{"compound": "free-standing (0001) film of 4 cation layers cut from layered hexagonal (P63/mmc) GaN", "system": "indexed on a 3.3 × 3.3 × 4.7 Å cell, bare", "method": "PBEsol on r²SCAN+rVV10 geometries", "remark": "not checked against measurements", "surface energy (mean of both faces) [J/m^2]": 0.40, "energy above the bulk wurtzite phase (P63mc) [meV per cation]": 588.6, "energy of the crystal that it was cut from relative to the bulk wurtzite (P63mc) phase [meV per cation]": 470.8, "vacuum-level difference ΔE_vac between the two sides (absolute value) [eV]": 0.03}